Computed values

compound  symmetry  functional  net magnetization [Bohr magnetons per atom]
Rh$_{4}$FeY$_{2}$B$_{4}$  #69  DFT (r2SCAN)  0.00
BiIn$_{2}$Y$_{5}$  #140  DFT (r2SCAN)  0.27